Simulation summary

Ca2 Cl7 Rb3 (I4/mmm) by LDA -> hole mass (harmonic mean over directions) 2.041 m_e
ordered GaTe0.25Se0.75 (P3m1) by r²SCAN+D3(BJ) -> hole mass (harmonic mean over directions) 0.288 m_e, energy relative to the P-3m1 order with 17% unlike pairs -0.155 meV/atom
ordered MoSe0.75S1.25 (Cm), -2.4% (100) biaxial strain by r²SCAN+D3(BJ) -> hole mass (harmonic mean over directions) 0.966 m_e, energy relative to the unstrained cell 19.38 meV/atom, mean in-plane stress, positive in tension -6.911 GPa
Ga2 O5 Ti1 (C2/c), +0.8% axial strain in the [010] direction by GGA-PBE (remark: doubtful) -> hole mass (harmonic mean over directions) 1.077 m_e
Hf1 O8 Si2 Zr1 (I-4) by GGA-PBE -> hole mass (harmonic mean over directions) 1.545 m_e
O5 Ti1 W1 (Pmc21) by r²SCAN (remark: doubtful) -> hole mass (harmonic mean over directions) 3.954 m_e
Ba1 Hf2 O6 Pb1 (P4/mmm), at a pressure of 7.5 GPa by r²SCAN+rVV10 (remark: doubtful) -> hole mass (harmonic mean over directions) 1.549 m_e
ordered Sn0.5Si0.5O2 (I-4) by r²SCAN (remark: doubtful) -> hole mass (harmonic mean over directions) 4.558 m_e
ordered In0.5Ga0.5S (P-3m1) by PBE+D3(BJ) -> hole mass (harmonic mean over directions) 0.351 m_e
Ba2 O6 Sn1 Zr1 (P4/mmm) by GGA-PBE (remark: doubtful) -> hole mass (harmonic mean over directions) 1.398 m_e
Br1 Hg1 N1 (P21/c), at a pressure of 4 GPa by GLLB-SC -> hole mass (harmonic mean over directions) 0.461 m_e
willemite-II Si3N4 (I-43d), -0.5% biaxial strain in the (111) plane by GGA-PBE (remark: doubtful) -> hole mass (harmonic mean over directions) 1.341 m_e
Cl1 Cs1 H1 K1 (P4mm) by GGA-PBEsol -> hole mass (harmonic mean over directions) 1.069 m_e, shear modulus (Hill average) 6.15 GPa, Young's modulus (Hill average) 15.95 GPa, elastic constant C11 24.39 GPa, elastic constant C12 11.50 GPa
ordered Hf0.25Zr0.75O2 (Pmmm) by r²SCAN -> hole mass (harmonic mean over directions) 1.942 m_e
ordered Sn0.5Ge0.5Se (Pmn21) by rev-vdW-DF2 -> hole mass (harmonic mean over directions) 0.225 m_e
BPO4 (boron phosphate) (I222), +3% axial strain in the [100] direction by LDA -> hole mass (harmonic mean over directions) 3.175 m_e
wurtzite cadmium sulfide (P63mc), shear strain of +6.75% between the [11-20] and [0001] directions by LDA -> hole mass (harmonic mean over directions) 0.296 m_e, energy relative to the unstrained cell 5.325 meV/atom, shear stress 1.060 GPa [expt.: unstrained CdS (wurtzite, P63mc): hole mass = 0.8 m_e]
3C-SiC (F-43m), +1.5% uniaxial strain along [110] by GGA-PBE -> hole mass (harmonic mean over directions) 0.487 m_e, energy relative to the unstrained cell 2.911 meV/atom, uniaxial stress, positive in tension 6.471 GPa [expt.: unstrained SiC (3C, F-43m): hole mass = 0.45 m_e]
LaAs3O8 (Cm) by WC (remark: doubtful) -> hole mass (harmonic mean over directions) 3.687 m_e
SrPbTi2O6 (P4/mmm), -1% biaxial strain in the (001) plane by LDA -> hole mass (harmonic mean over directions) 0.776 m_e, energy relative to the unstrained cell 3.311 meV/atom, mean in-plane stress, positive in tension -4.332 GPa
ordered Cd0.75Zn0.25Se (Pm), +2.4% axial strain in the [100] direction by LDA -> hole mass (harmonic mean over directions) 0.139 m_e, energy relative to the unstrained cell 3.483 meV/atom, uniaxial stress, positive in tension 1.825 GPa
Ge1 N2 O1 Si1 (Cm), +1% axial strain in the [010] direction by LDA (remark: doubtful) -> hole mass (harmonic mean over directions) 2.598 m_e
PbBF4I (F-43m) by revPBE -> hole mass (harmonic mean over directions) 1.616 m_e
ordered Si0.5Ge0.5 (P3m1) by GGA-PBEsol (remark: doubtful: the gap is so narrow that the bands may be inverted) -> hole mass (harmonic mean over directions) 0.139 m_e
A-type gadolinium oxide by r²SCAN -> hole mass (harmonic mean over directions) 1.022 m_e, largest spin moment on one atom 6.750 μB
F4 Na1 Sc1 (R-3m), +2.4% axial strain in the [0001] direction by GLLB-SC (remark: doubtful) -> hole mass (harmonic mean over directions) 3.672 m_e
Cd2MgS3 (P3m1), +3.6% biaxial strain in the (0001) plane, other dimensions held by GLLB-SC -> hole mass (harmonic mean over directions) 0.505 m_e
rutile-type silica, at a pressure of 8 GPa by r²SCAN -> hole mass (harmonic mean over directions) 1.221 m_e
Zr2PtNiGe2 (P-4m2), on the lattice of Ti2PtNiGe2 by r²SCAN -> hole mass (harmonic mean over directions) 0.473 m_e
Ba1 O6 Sr1 Ti1 Zr1 (Pmm2), -2.4% axial strain in the [001] direction by LAK -> hole mass (harmonic mean over directions) 1.386 m_e
GeSi2O6 (C2) by GGA-PBEsol (remark: doubtful) -> hole mass (harmonic mean over directions) 3.354 m_e
O7 Sc1 Ti2 Y1 (C2), -1% axial strain in the [100] direction by GGA-PBEsol (remark: doubtful) -> hole mass (harmonic mean over directions) 1.570 m_e